Relaxed structures from a DFT study of Al on Ga's site next to Mn on Ga's site in GaN (P63mc)

They can include metastable forms, forms that only their symmetry keeps from distorting, and reference structures, such as a clean host or a free molecule. Many lattices were held, and may come from another functional. Learned potentials proposed many of the starting structures, and made any amorphous part.

A supercell with the defect (1 Al, 76 Ga, 1 Mn and 78 N atoms, charge -1, net moment 5 μB), relaxed in HSE06:
156
Lattice="11.1438 -2.7574 5.1846 -1.592 -8.2721 10.3692 6.3679 -5.5148 -10.3692" pbc="T T T"
N 7.963 -6.436 -8.413
Ga 6.362 -7.351 -7.768
N 6.379 -7.361 -5.802
N 9.554 -7.351 -5.821
N 12.742 -7.351 -5.822
N 4.776 -4.582 -5.81
Ga 6.363 -9.195 -5.178
Ga 4.775 -6.434 -5.203
Ga 7.962 -6.433 -5.185
Ga 11.152 -6.437 -5.187
N 6.365 -9.195 -3.222
N 9.547 -9.192 -3.23
N 12.731 -9.194 -3.229
N 4.775 -6.434 -3.236
N 7.962 -6.431 -3.228
N 11.145 -6.434 -3.231
N 3.18 -3.674 -3.228
N 6.369 -3.677 -3.227
N 15.919 -9.192 -3.108
Ga 4.777 -10.121 -2.576
Ga 7.959 -10.111 -2.589
Ga 11.144 -10.109 -2.594
Ga 14.333 -10.107 -2.583
Ga 6.366 -7.352 -2.598
Ga 9.554 -7.353 -2.595
Ga 12.743 -7.356 -2.598
Ga 15.926 -7.357 -2.595
Ga 4.773 -4.597 -2.596
Ga 7.962 -4.594 -2.589
N 6.332 -12.843 -0.622
N 4.795 -10.134 -0.618
N 7.964 -10.109 -0.636
N 11.142 -10.11 -0.638
N 14.315 -10.119 -0.616
N 3.193 -7.364 -0.639
N 6.37 -7.352 -0.643
N 9.554 -7.354 -0.644
N 12.738 -7.354 -0.64
N 4.777 -4.597 -0.642
N 7.963 -4.594 -0.638
N 11.143 -4.594 -0.639
N 3.207 -1.831 -0.636
Ga 7.947 -11.95 -0.002
Ga 14.325 -11.953 0.008
Al 4.77 -11.937 -0.011
Ga 11.141 -11.948 0
Ga 3.192 -9.206 -0.005
Ga 6.37 -9.19 0
Ga 9.553 -9.191 0.001
Ga 12.734 -9.192 0.005
Ga 4.778 -6.434 -0.001
Ga 7.962 -6.435 -0.004
Ga 11.146 -6.436 -0.004
Ga 14.327 -6.431 0.001
Ga 3.182 -3.673 -0.004
Ga 6.367 -3.675 -0.004
Ga 9.553 -3.674 0.013
Ga 1.589 -0.921 -0.006
N 4.777 -11.945 1.903
N 7.96 -6.441 1.941
N 11.144 -6.443 1.941
N 6.36 -3.672 1.941
N 9.555 -14.705 1.957
N 14.33 -11.957 1.964
N 7.959 -11.949 1.954
N 11.142 -11.947 1.954
N 3.184 -9.192 1.953
N 6.369 -9.19 1.955
N 9.552 -9.192 1.954
N 12.735 -9.194 1.959
N 1.595 -6.438 1.954
N 4.777 -6.434 1.954
N 3.181 -3.676 1.952
N 9.553 -3.673 1.963
Ga 6.356 -12.867 2.577
Ga 9.55 -12.868 2.592
Ga 12.733 -12.871 2.599
Ga 4.777 -10.121 2.579
Ga 7.96 -10.11 2.591
Ga 11.143 -10.11 2.595
Ga 14.33 -10.114 2.59
Ga 3.186 -7.355 2.592
Ga 6.371 -7.352 2.595
Ga 12.733 -7.353 2.598
Ga 9.552 -7.349 2.592
Ga 1.589 -4.596 2.591
Ga 4.776 -4.592 2.594
Ga 7.95 -4.6 2.6
Ga 11.155 -4.602 2.6
Ga 3.183 -1.836 2.59
Ga 6.373 -1.84 2.594
N 14.37 -15.476 4.521
N 6.363 -12.867 4.539
N 9.549 -12.867 4.546
N 12.722 -12.846 4.549
N 1.59 -10.108 4.544
N 4.773 -10.118 4.539
N 7.96 -10.113 4.546
N 11.14 -10.107 4.548
N 3.181 -7.355 4.547
N 6.355 -7.373 4.547
N 9.551 -7.353 4.545
N 12.75 -7.377 4.548
N 11.247 -4.655 4.507
N 1.584 -4.599 4.548
N 4.75 -4.595 4.546
N 7.862 -4.649 4.507
Ga 12.757 -14.7 5.177
Ga 4.774 -11.95 5.188
Ga 7.956 -11.951 5.179
Ga 11.138 -11.943 5.185
Ga 3.184 -9.194 5.18
Ga 6.362 -9.199 5.18
Ga 9.549 -9.184 5.183
Ga 12.743 -9.203 5.183
Ga 1.59 -6.436 5.186
Ga 4.776 -6.433 5.18
Ga 7.949 -6.427 5.177
Ga 11.156 -6.431 5.178
Ga 3.173 -3.676 5.183
Ga 6.365 -3.688 5.178
Mn 9.557 -3.661 5.184
N 12.736 -14.702 7.139
N 7.959 -11.949 7.135
N 11.14 -11.947 7.14
N 3.186 -9.192 7.135
N 6.367 -9.194 7.136
N 9.55 -9.19 7.138
N 1.59 -6.435 7.143
N 4.774 -6.435 7.138
N 7.955 -6.436 7.139
N 11.146 -6.438 7.14
Ga 9.551 -12.868 7.777
Ga 12.735 -12.87 7.773
Ga 1.59 -10.106 7.781
Ga 4.776 -10.11 7.776
Ga 7.96 -10.111 7.775
Ga 11.144 -10.108 7.773
Ga -0.008 -7.352 7.786
Ga 3.183 -7.354 7.776
Ga 6.369 -7.352 7.774
Ga 9.55 -7.346 7.771
N 4.782 -10.109 9.727
N 7.962 -10.111 9.727
N 11.145 -10.109 9.724
N 3.179 -7.35 9.731
N 6.364 -7.354 9.73
N 9.548 -7.351 9.729
Ga 11.145 -11.945 10.367
Ga 3.193 -9.19 10.372
Ga 6.371 -9.192 10.369
Ga 9.554 -9.189 10.364
N 11.151 -11.94 12.314
N 6.364 -9.189 12.315
N 9.56 -9.188 12.307
Ga 7.966 -10.095 12.98
